First-principles data

| crystal | case | functional | adsorbate charge state from Bader charge analysis (net charge, electron gain negative) [e] | adsorbate-induced work function change [eV] |
|---|---|---|---|---|
| acetylacetone (enol) adsorbed on Ru(0001), with a full layer of H in fcc hollows | coverage 0.99 per nm², intact | r²SCAN+rVV10 | -0.01 | -0.42 |